DFT results

TiIr2NiSi4 [No. 6]
functional: PBE
cell volume per atom: 14.2 Å³/atom

ZrGeSi2N4O2 [No. 1]
functional: MACE-MPA-0 (machine-learned potential)
cell volume per atom: 14.3 Å³/atom